DFT results

compound	space group	case	method	paramagnetic DMFT energy gap in a low-energy model of the frontier bands [eV]	persistent local magnetic moment along one axis in the paramagnetic state (frontier-band DMFT) [Bohr magnetons]
Nb1 Se3 Si1	R3̄, rhombohedral	bands: r2scan, kelvin: 600	r2SCAN+DMFT on the frontier bands at 600 K, paramagnetic	0.0	0.9